First-principles data

At the rVV10 level, NbSeS (space group Cm) shows a volume of 21.3 Å³/atom.
At the SevenNet-0 (machine-learned potential) level, TiWNi2Si2 (space group P21/m) shows a shear modulus (Hill average) of 51.38 GPa, a Young's modulus (Hill average) of 142.2 GPa, a Poisson's ratio (Hill average) of 0.384, a longitudinal speed of sound in a polycrystal of 5.628 km/s, a transverse speed of sound in a polycrystal of 2.446 km/s and an elastic Debye temperature of 349.3 K.
According to r2SCAN+D3(BJ), Ga substituting for Mg in MgCuP (space group P63/mmc) (25% Ga) has a density of states within about 0.4 eV of the Fermi level of 0.160 states/eV per atom.
At the r2SCAN+D3(BJ)-ATM level, the (001) surface of TiV2Si6 (space group C222) (12.8 Å film) shows a work function of 4.24 eV.
According to HSEsol, USi2 (100) (space group I41/amd) (7.7 Å thick) has a work function of 3.85 eV. As measured, USi2 (phase not stated) has a work function of 3 eV (thermionic emission).
According to hybrid DFT (HSE06), GeSiC (010) (space group Cm) (9.9 Å thick) has an ionization energy of 4.97 eV.
According to SCAN+rVV10, W_Fe in ε-FeSi (substitution level 1/16) (remark: doubtful: the moment doesn't fit the electron count, so bands are partly filled on this k-mesh) has a theoretical gap between filled and empty levels of 0.000 eV.
At the OFR2 level, v_Se^0 in TaSnS3Se (space group P3m1) (24-atom supercell, referenced to the pure elements) (remark: doubtful: it includes the strain energy of another functional's geometry) shows a defect formation energy of 2.37 eV.